Simulation summary

Crystal & Symmetry & Case & Method & Remark & Result \\
\hline
Pt$_2$Co$_5$Ni$_3$ & P3m1 & external pressure of 5 GPa & PBEsol & - & density of states within about 0.2 eV of the Fermi level 1.048 states/eV per atom; spin polarisation near the Fermi level -68.28 %; largest spin moment on one atom 1.815 μB \\
Hg$_5$CrNi$_2$O$_8$ & P4/mmm & - & SevenNet-0 (machine-learned potential) & doubtful: the cell is unstable against strain in DFT & elastic constant C11 215.5 GPa; elastic constant C12 151.9 GPa; elastic constant C13 106.6 GPa; elastic constant C33 97.85 GPa; elastic constant C44 -12.55 GPa \\